Simulation summary

Mo(111) with adsorbed BH2OH was studied in detailed balance with unit sticking on r²SCAN+rVV10//rev-vdW-DF2 (remark: the same calculation in rev-vdW-DF2 missed its lab check on binding energies), where its log10 k_des(200 °C) in s⁻¹ equals -6.1, its log10 k_des(300 °C) in s⁻¹ equals -2.0 and its log10 k_des(400 °C) in s⁻¹ equals 0.8.
SiO on Al-terminated Al3Ta(110) was studied in detailed balance with unit sticking on rev-vdW-DF2 (remark: this method missed its lab check on binding energies), where its log10 k_des(200 °C) in s⁻¹ equals -6.4, its log10 k_des(300 °C) in s⁻¹ equals -2.4 and its log10 k_des(400 °C) in s⁻¹ equals 0.3.
WOCl adsorbed on W(110) was studied in detailed balance with unit sticking on r²SCAN+rVV10//rev-vdW-DF2 (remark: the same calculation in rev-vdW-DF2 missed its lab check on binding energies), where its log10 k_des(200 °C) in s⁻¹ equals -52.2, its log10 k_des(300 °C) in s⁻¹ equals -39.9 and its log10 k_des(400 °C) in s⁻¹ equals -31.2.
Within detailed balance with unit sticking on rev-vdW-DF2, Ru(0001) with adsorbed CH3CH(CH3)OH (remark: this method missed its lab check on binding energies) is found to have a log10 k_des(200 °C) in s⁻¹ of 7.3, a log10 k_des(300 °C) in s⁻¹ of 8.9 and a log10 k_des(400 °C) in s⁻¹ of 9.9.
Within detailed balance with unit sticking on RPBE//rev-vdW-DF2, adsorbed CH2CCCCH2 on the Ru/Si-terminated (110) surface of CsCl-type RuSi (remark: the same calculation in rev-vdW-DF2 missed its lab check on binding energies) is found to have a log10 k_des(200 °C) in s⁻¹ of 10.3, a log10 k_des(300 °C) in s⁻¹ of 11.8 and a log10 k_des(400 °C) in s⁻¹ of 12.9.
Within detailed balance with unit sticking on rev-vdW-DF2, MoOBr4/t-MoSi2(112) (Si-terminated) (remark: this method missed its lab check on binding energies; the surface itself rearranges; some starts fell apart, so it may be short-lived) is found to have a log10 k_des(200 °C) in s⁻¹ of -18.3, a log10 k_des(300 °C) in s⁻¹ of -12.1 and a log10 k_des(400 °C) in s⁻¹ of -7.7.
CH3CN* on NiSi(010) (Ni/Si termination, cell with b < a < c) was studied in detailed balance with unit sticking on r²SCAN+rVV10//rev-vdW-DF2 (remark: the same calculation in rev-vdW-DF2 missed its lab check on binding energies), where its log10 k_des(200 °C) in s⁻¹ equals -3.9, its log10 k_des(300 °C) in s⁻¹ equals -0.3 and its log10 k_des(400 °C) in s⁻¹ equals 2.2.
Al(N(CH3)2)2(CH3) adsorbed on Al-terminated γ-TiAl(110) was studied in detailed balance with unit sticking on r²SCAN+rVV10//rev-vdW-DF2 (remark: the same calculation in rev-vdW-DF2 missed its lab check on binding energies; the slab's lower magnetic state isn't used), where its log10 k_des(200 °C) in s⁻¹ equals -9.0, its log10 k_des(300 °C) in s⁻¹ equals -3.9 and its log10 k_des(400 °C) in s⁻¹ equals -0.3.
Rh(111) with adsorbed CH3C(CH3)O was studied in detailed balance with unit sticking on rev-vdW-DF2 (remark: this method missed its lab check on binding energies), where its log10 k_des(200 °C) in s⁻¹ equals 9.1, its log10 k_des(300 °C) in s⁻¹ equals 10.7 and its log10 k_des(400 °C) in s⁻¹ equals 11.8.
Within detailed balance with unit sticking on rev-vdW-DF2, surface-bound HI on IrSi (011) in the b < a < c axis setting, Si-terminated (remark: this method missed its lab check on binding energies; some starts fell apart, so it may be short-lived) is found to have a log10 k_des(200 °C) in s⁻¹ of 10.6, a log10 k_des(300 °C) in s⁻¹ of 11.2 and a log10 k_des(400 °C) in s⁻¹ of 11.7.
Within detailed balance with unit sticking on optB88-vdW//rev-vdW-DF2, C2H2 adsorbed on Cu(111) (remark: the same calculation in rev-vdW-DF2 missed its lab check on binding energies) is found to have a log10 k_des(200 °C) in s⁻¹ of 2.9, a log10 k_des(300 °C) in s⁻¹ of 5.3 and a log10 k_des(400 °C) in s⁻¹ of 7.0.
Hacac adsorbed on Ir(111) (Hacac: acetylacetone (enol)) was studied in detailed balance with unit sticking on optB88-vdW//rev-vdW-DF2 (remark: the same calculation in rev-vdW-DF2 missed its lab check on binding energies), where its log10 k_des(200 °C) in s⁻¹ equals 4.1, its log10 k_des(300 °C) in s⁻¹ equals 6.7 and its log10 k_des(400 °C) in s⁻¹ equals 8.5.
Within detailed balance with unit sticking on rev-vdW-DF2, MoCl3 on Si-terminated Mo3Si(110) (remark: this method missed its lab check on binding energies) is found to have a log10 k_des(200 °C) in s⁻¹ of -25.8, a log10 k_des(300 °C) in s⁻¹ of -18.1 and a log10 k_des(400 °C) in s⁻¹ of -12.8.
Within detailed balance with unit sticking on optB88-vdW//rev-vdW-DF2, CH3F on the silicon-terminated (021) surface of C49-phase TiSi2 (lattice parameters a < c < b) (remark: the same calculation in rev-vdW-DF2 missed its lab check on binding energies) is found to have a log10 k_des(200 °C) in s⁻¹ of 11.9, a log10 k_des(300 °C) in s⁻¹ of 12.1 and a log10 k_des(400 °C) in s⁻¹ of 12.3.
SiBr4 on Si-terminated Mo5Si3(110) was studied in detailed balance with unit sticking on r²SCAN+rVV10//rev-vdW-DF2 (remark: the same calculation in rev-vdW-DF2 missed its lab check on binding energies), where its log10 k_des(200 °C) in s⁻¹ equals 11.5, its log10 k_des(300 °C) in s⁻¹ equals 12.3 and its log10 k_des(400 °C) in s⁻¹ equals 12.8.
Within detailed balance with unit sticking on r²SCAN+rVV10//rev-vdW-DF2, CO adsorbed on Si-terminated NbSi2(10-12) (remark: the same calculation in rev-vdW-DF2 missed its lab check on binding energies) is found to have a log10 k_des(200 °C) in s⁻¹ of 0.8, a log10 k_des(300 °C) in s⁻¹ of 3.3 and a log10 k_des(400 °C) in s⁻¹ of 5.1.